First-principles data

Crystal & Space group & System & Theory & Remark & Result \\
\hline
MnNSiY & P4/nmm & - & PBEsol+DMFT & - & maximum long-time d-shell magnetic moment in the paramagnetic phase 1.408 Bohr magnetons; max. d-shell μ_inst 2.285 Bohr magnetons; m*/m_band 3.747 \\
Pb2Se2SnTe2Zn & P-1 & - & MACE-MPA-0 (machine-learned potential) & doubtful: the cell and its end members may not have kept one structure & mixing enthalpy with respect to P2/m PbSnSeTe and P2/m PbZnSeTe 19.62 meV per atom \\
strontium platinum aluminum silicide (Sr2Pt4AlSi3) & P-4m2 & neutral platinum vacancy (VPt) (site 1 of 3), 30-atom simulation cell, with respect to the elemental phases & mBEEF & doubtful: it includes the strain energy of another functional's geometry & defect formation enthalpy ΔH_f 2.0 eV \\
intermetallic Sr2Ag3AlSn4 & P-4m2 & neutral aluminum on the tin site (AlSn) (site 3 of 3), 30-atom supercell & r2SCAN & - & mean radial shift ⟨Δr⟩ of the defect's first neighbours (negative if inward) -0.174 angstrom; maximum host-atom displacement 0.256 angstrom \\
Nb12Pd3In & Pmmm & neutral Pd vacancy (site 1 of 2), 32-atom cell, from the pure elements & r²SCAN-L & doubtful: it includes the strain energy of another functional's geometry & defect formation enthalpy ΔH_f 3.5 eV \\
intermetallic MgPt3 & Cmmm & - & HSE06 & - & electronic density of states near the Fermi level (within about 0.4 eV) 0.529 states/eV per atom \\
yttrium gold copper silicide (Y2AuCuSi2) & P-6m2 & copper-site zinc (ZnCu), 1 of 4 replaced & r2SCAN & - & electronic density of states near the Fermi level (within about 0.4 eV) 0.449 states/eV per atom \\
intermetallic Ni2CuAl2 (11-20) & P3m1 & 7.9 Å thin film & PBEsol & - & electron work function 4.7 eV \\
Mg5Rh4Ga2 & P-1 & (001) surface, 7.5 Å film & r2SCAN & - & γ_surf 1.7 J m⁻² \\
intermetallic Pd2Al & - & (001) surface slab, approximately 15 Å thick, with Au on the outermost Pd sites & PBEsol & - & electron work function 4.9 eV \\
PbHgSeS & Pm & - & PET-MAD-S 1.6 (machine-learned potential) & - & mean atomic volume 29 Å^3/atom \\
magnesium niobium oxide (Mg2Nb2O7) & C2/m & (110) facet, 5.2 Å thin film & HSEsol & - & calculated bandgap 5.3 eV \\